Calculated properties

With DD-r2SCAN, we obtain for interstitial Ge diffusion in 4H-SiC (P63mc, No. 186) (path: the lowest for long-range travel within one plane, charge +2) (remark: a rival form or path lies close; not checked against measurements) a pressure derivative of the migration barrier, dE_m/dP of 1.7 Å3, a ∂E_m/∂ε_biax in the (001) plane, tensile strain positive of -91 meV/%, a (∂E_m/∂ε)_min over orientations, uniaxial stress along [100], tension positive of -75 meV/% and a maximum strain derivative of the migration barrier over orientations, uniaxial stress along [100] (tensile strain positive) of 28 meV/%.

With GGA-PBEsol, we obtain for H migration by the interstitial mechanism in C54 TiSi2 (Fddd) (path: the lowest for long-range travel along one line) (remark: a rival form or path lies close; not checked against measurements) a pressure derivative of the migration barrier, dE_m/dP of 0.9 Å3, a ∂E_m/∂ε_biax in the (001) plane, tensile strain positive of -33 meV/% and a strain sensitivity of the diffusion (migration) barrier, ∂E_m/∂ε, uniaxial stress along [100], tension positive of -28 meV/%.

Calculations on vacancy-mediated Ti diffusion on the Rh sublattice in Rh (Fm-3m, No. 225) (path: the lowest for long-range travel) with RPBE (remark: a rival form or path lies close; the same calculation in PBEsol missed its lab check) yield a pressure derivative of the migration barrier, dE_m/dP of 2.8 Å3, a dE_m/dε for in-plane biaxial strain, (111) plane (ε > 0 in tension, min. over orientations) of -93 meV/%, a highest slope of migration energy vs. tensile biaxial strain in the (111) plane among hop orientations of -36 meV/%, a (∂E_m/∂ε)_min over orientations, uniaxial stress along [100], tension positive of -100 meV/% and a maximum strain derivative of the migration barrier over orientations, uniaxial stress along [100] (tensile strain positive) of 25 meV/%.

With HSE, we obtain for vacancy-mediated Zr diffusion on the Hf sublattice in monoclinic HfO2 (path: the lowest for long-range travel along one line, charge -4) (remark: a rival form or path lies close; not checked against measurements) a pressure derivative of the migration barrier, dE_m/dP of -1.3 Å3, a ∂E_m/∂ε_biax in the (001) plane, tensile strain positive of -23 meV/% and a strain sensitivity of the diffusion (migration) barrier, ∂E_m/∂ε, uniaxial stress along [100], tension positive of -35 meV/%.

Calculations on interstitial Sn diffusion in diamond cubic Si (path: the lowest for long-range travel, charge +2) with r²SCAN (remark: this method missed its lab check) yield a pressure derivative of the migration barrier, dE_m/dP of -1.7 Å3, a ∂E_m/∂ε_biax in the (001) plane, tensile strain positive of 13 meV/%, a (∂E_m/∂ε)_min over orientations, uniaxial stress along [110], tension positive of -32 meV/% and a maximum strain derivative of the migration barrier over orientations, uniaxial stress along [110] (tensile strain positive) of 45 meV/%.

With r²SCAN, we obtain for vacancy-mediated W diffusion on the Ti sublattice in alpha-Ti (P63/mmc, No. 194) (path: the lowest for long-range travel within one plane) (remark: a rival form or path lies close; the same calculation in PBEsol missed its lab check) a pressure derivative of the migration barrier, dE_m/dP of -2.0 Å3, a ∂E_m/∂ε_biax in the (001) plane, tensile strain positive of -32 meV/%, a (∂E_m/∂ε)_min over orientations, uniaxial stress along [100], tension positive of -66 meV/% and a maximum strain derivative of the migration barrier over orientations, uniaxial stress along [100] (tensile strain positive) of 60 meV/%.

Calculations on Al migration by the vacancy mechanism in wurtzite ZnO (P63mc) (path: the lowest for long-range travel within one plane, on Zn's site, paired with a vacancy of Zn, charge -1) with HSE (remark: a rival form or path lies close; not checked against measurements) yield a pressure derivative of the migration barrier, dE_m/dP of -5.0 Å3, a ∂E_m/∂ε_biax in the (001) plane, tensile strain positive of 84 meV/%, a (∂E_m/∂ε)_min over orientations, uniaxial stress along [100], tension positive of -33 meV/% and a maximum strain derivative of the migration barrier over orientations, uniaxial stress along [100] (tensile strain positive) of 84 meV/%.

With GGA-PBEsol, we obtain for interstitial H diffusion in Hf1 O4 Zr1 (Pc, No. 7) (an ordered alloy, path: the lowest for long-range travel within one plane, charge +1) (remark: a rival form or path lies close; not checked against measurements) a pressure derivative of the migration barrier, dE_m/dP of 0.6 Å3, a ∂E_m/∂ε_biax in the (001) plane, tensile strain positive of -43 meV/% and a strain sensitivity of the diffusion (migration) barrier, ∂E_m/∂ε, uniaxial stress along [100], tension positive of -21 meV/%.

With GGA-PBEsol, we obtain for vacancy-mediated N diffusion on the O sublattice in θ-Al2O3 (C2/m, No. 12) (path: the lowest for long-range travel along one line, charge +1) (remark: a rival form or path lies close; not checked against measurements) a pressure derivative of the migration barrier, dE_m/dP of -3.9 Å3, a ∂E_m/∂ε_biax in the (001) plane, tensile strain positive of 180 meV/% and a strain sensitivity of the diffusion (migration) barrier, ∂E_m/∂ε, uniaxial stress along [100], tension positive of 257 meV/%.

With r²SCAN, we obtain for interstitial O diffusion in zinc-blende InP (path: the lowest for long-range travel, charge 0) (remark: this method missed its lab check) a pressure derivative of the migration barrier, dE_m/dP of -3.4 Å3, a dE_m/dε for in-plane biaxial strain, (001) plane (ε > 0 in tension, min. over orientations) of -9 meV/%, a highest slope of migration energy vs. tensile biaxial strain in the (001) plane among hop orientations of 57 meV/%, a (∂E_m/∂ε)_min over orientations, uniaxial stress along [110], tension positive of -4 meV/% and a maximum strain derivative of the migration barrier over orientations, uniaxial stress along [110] (tensile strain positive) of 30 meV/%.

Calculations on vacancy-mediated Al diffusion on the Y sublattice in cubic Y2O3 (path: the lowest for long-range travel, charge -3) with HSE (remark: a rival form or path lies close; not checked against measurements) yield a pressure derivative of the migration barrier, dE_m/dP of 8.6 Å3, a dE_m/dε for in-plane biaxial strain, (001) plane (ε > 0 in tension, min. over orientations) of -156 meV/%, a highest slope of migration energy vs. tensile biaxial strain in the (001) plane among hop orientations of 56 meV/%, a (∂E_m/∂ε)_min over orientations, uniaxial stress along [110], tension positive of -91 meV/% and a maximum strain derivative of the migration barrier over orientations, uniaxial stress along [110] (tensile strain positive) of 137 meV/%.

With RPBE, we obtain for Ru diffusion via vacancies in hcp Ru (P63/mmc, No. 194) (path: a nearest-neighbour hop in the basal plane) (remark: the same calculation in PBEsol missed its lab check) a pressure derivative of the migration barrier, dE_m/dP of 3.0 Å3, a ∂E_m/∂ε_biax in the (001) plane, tensile strain positive of -71 meV/%, a (∂E_m/∂ε)_min over orientations, uniaxial stress along [100], tension positive of -53 meV/% and a maximum strain derivative of the migration barrier over orientations, uniaxial stress along [100] (tensile strain positive) of 27 meV/%.

Calculations on interstitial Co diffusion in diamond (C) (path: the lowest for long-range travel, charge +1) with HSE (remark: a rival form or path lies close; the same calculation in r2SCAN missed its lab check) yield a pressure derivative of the migration barrier, dE_m/dP of 1.7 Å3, a dE_m/dε for in-plane biaxial strain, (001) plane (ε > 0 in tension, min. over orientations) of -133 meV/%, a highest slope of migration energy vs. tensile biaxial strain in the (001) plane among hop orientations of -3 meV/%, a (∂E_m/∂ε)_min over orientations, uniaxial stress along [110], tension positive of -150 meV/% and a maximum strain derivative of the migration barrier over orientations, uniaxial stress along [110] (tensile strain positive) of 147 meV/%.

Calculations on interstitial Ge diffusion in hexagonal GaN (path: the lowest for long-range travel within one plane, charge +2) with GGA-PBEsol (remark: a rival form or path lies close; not checked against measurements) yield a pressure derivative of the migration barrier, dE_m/dP of 0.5 Å3, a ∂E_m/∂ε_biax in the (001) plane, tensile strain positive of -184 meV/%, a (∂E_m/∂ε)_min over orientations, uniaxial stress along [100], tension positive of -130 meV/% and a maximum strain derivative of the migration barrier over orientations, uniaxial stress along [100] (tensile strain positive) of -13 meV/%.

With r²SCAN, we obtain for interstitial H diffusion in alpha-W (path: the lowest for long-range travel) (remark: the same calculation in PBEsol missed its lab check) a pressure derivative of the migration barrier, dE_m/dP of 0.1 Å3, a dE_m/dε for in-plane biaxial strain, (110) plane (ε > 0 in tension, min. over orientations) of -51 meV/%, a highest slope of migration energy vs. tensile biaxial strain in the (110) plane among hop orientations of 8 meV/%, a (∂E_m/∂ε)_min over orientations, uniaxial stress along [100], tension positive of -32 meV/% and a maximum strain derivative of the migration barrier over orientations, uniaxial stress along [100] (tensile strain positive) of 14 meV/%.

With HSE, we obtain for interstitial As diffusion in zircon-type HfSiO4 (path: the lowest for long-range travel along one line, charge -1) (remark: a rival form or path lies close; not checked against measurements) a pressure derivative of the migration barrier, dE_m/dP of 0.4 Å3, a ∂E_m/∂ε_biax in the (001) plane, tensile strain positive of -118 meV/%, a (∂E_m/∂ε)_min over orientations, uniaxial stress along [100], tension positive of -140 meV/% and a maximum strain derivative of the migration barrier over orientations, uniaxial stress along [100] (tensile strain positive) of 28 meV/%.

Calculations on vacancy-mediated Al diffusion on the Mo sublattice in Mo (Im-3m, No. 229) (path: the lowest for long-range travel) with GGA-PBEsol (remark: a rival form or path lies close; this method missed its lab check) yield a pressure derivative of the migration barrier, dE_m/dP of -0.4 Å3, a dE_m/dε for in-plane biaxial strain, (110) plane (ε > 0 in tension, min. over orientations) of -46 meV/%, a highest slope of migration energy vs. tensile biaxial strain in the (110) plane among hop orientations of 57 meV/%, a (∂E_m/∂ε)_min over orientations, uniaxial stress along [100], tension positive of -19 meV/% and a maximum strain derivative of the migration barrier over orientations, uniaxial stress along [100] (tensile strain positive) of 15 meV/%.

With r²SCAN, we obtain for interstitial N diffusion in body-centered cubic Nb (path: the lowest for long-range travel) (remark: an unconfirmed saddle; the same calculation in PBEsol missed its lab check) a pressure derivative of the migration barrier, dE_m/dP of 2.4 Å3, a dE_m/dε for in-plane biaxial strain, (110) plane (ε > 0 in tension, min. over orientations) of -35 meV/%, a highest slope of migration energy vs. tensile biaxial strain in the (110) plane among hop orientations of 34 meV/%, a (∂E_m/∂ε)_min over orientations, uniaxial stress along [100], tension positive of -32 meV/% and a maximum strain derivative of the migration barrier over orientations, uniaxial stress along [100] (tensile strain positive) of 41 meV/%.

Calculations on vacancy-mediated Sn diffusion on the Ir sublattice in face-centered cubic Ir (path: the lowest for long-range travel) with GGA-PBEsol (remark: this method missed its lab check) yield a pressure derivative of the migration barrier, dE_m/dP of 3.1 Å3, a dE_m/dε for in-plane biaxial strain, (111) plane (ε > 0 in tension, min. over orientations) of -148 meV/%, a highest slope of migration energy vs. tensile biaxial strain in the (111) plane among hop orientations of -91 meV/%, a (∂E_m/∂ε)_min over orientations, uniaxial stress along [100], tension positive of -176 meV/% and a maximum strain derivative of the migration barrier over orientations, uniaxial stress along [100] (tensile strain positive) of 39 meV/%.

Calculations on vacancy-mediated C diffusion on the N sublattice in rock-salt TiN (path: the lowest for long-range travel) with GGA-PBEsol (remark: a rival form or path lies close; not checked against measurements) yield a pressure derivative of the migration barrier, dE_m/dP of 4.0 Å3, a dE_m/dε for in-plane biaxial strain, (001) plane (ε > 0 in tension, min. over orientations) of -351 meV/%, a highest slope of migration energy vs. tensile biaxial strain in the (001) plane among hop orientations of -6 meV/%, a (∂E_m/∂ε)_min over orientations, uniaxial stress along [100], tension positive of -146 meV/% and a maximum strain derivative of the migration barrier over orientations, uniaxial stress along [100] (tensile strain positive) of 141 meV/%.

Calculations on S migration by the interstitial mechanism in α-quartz SiO2 (P3221) (path: the lowest for long-range travel along one line, charge -2) with GGA-PBEsol (remark: a rival form or path lies close; not checked against measurements) yield a pressure derivative of the migration barrier, dE_m/dP of -2.5 Å3, a ∂E_m/∂ε_biax in the (001) plane, tensile strain positive of 21 meV/%, a (∂E_m/∂ε)_min over orientations, uniaxial stress along [100], tension positive of -19 meV/% and a maximum strain derivative of the migration barrier over orientations, uniaxial stress along [100] (tensile strain positive) of 29 meV/%.

With r²SCAN, we obtain for Mn migration by the interstitial mechanism in beta-Ga2O3 (C2/m) (path: the lowest for long-range travel along one line, charge +3) (remark: a rival form or path lies close; not checked against measurements) a pressure derivative of the migration barrier, dE_m/dP of -1.3 Å3.

With HSE, we obtain for interstitial Cu diffusion in cubic In2O3 (path: the lowest for long-range travel, charge +2) (remark: a rival form or path lies close; not checked against measurements) a pressure derivative of the migration barrier, dE_m/dP of 5.2 Å3.

Calculations on vacancy-mediated Ge diffusion on the Zr sublattice in monoclinic ZrO2 (P21/c, No. 14) (path: the lowest for long-range travel along one line, charge -4) with HSE (remark: a rival form or path lies close; not checked against measurements) yield a pressure derivative of the migration barrier, dE_m/dP of -2.6 Å3, a ∂E_m/∂ε_biax in the (001) plane, tensile strain positive of 240 meV/% and a strain sensitivity of the diffusion (migration) barrier, ∂E_m/∂ε, uniaxial stress along [100], tension positive of 126 meV/%.

With r²SCAN, we obtain for interstitial B diffusion in zinc-blende AlAs (path: the lowest for long-range travel, charge +1) (remark: a rival form or path lies close; not checked against measurements) a pressure derivative of the migration barrier, dE_m/dP of -10.3 Å3, a dE_m/dε for in-plane biaxial strain, (001) plane (ε > 0 in tension, min. over orientations) of 36 meV/%, a highest slope of migration energy vs. tensile biaxial strain in the (001) plane among hop orientations of 59 meV/%, a (∂E_m/∂ε)_min over orientations, uniaxial stress along [110], tension positive of 14 meV/% and a maximum strain derivative of the migration barrier over orientations, uniaxial stress along [110] (tensile strain positive) of 29 meV/%.

Calculations on B migration by the interstitial mechanism in rock-salt TaC (Fm-3m) (path: the lowest for long-range travel) with r²SCAN (remark: a rival form or path lies close; not checked against measurements) yield a pressure derivative of the migration barrier, dE_m/dP of 2.8 Å3, a dE_m/dε for in-plane biaxial strain, (001) plane (ε > 0 in tension, min. over orientations) of -231 meV/%, a highest slope of migration energy vs. tensile biaxial strain in the (001) plane among hop orientations of -27 meV/%, a (∂E_m/∂ε)_min over orientations, uniaxial stress along [100], tension positive of -98 meV/% and a maximum strain derivative of the migration barrier over orientations, uniaxial stress along [100] (tensile strain positive) of 75 meV/%.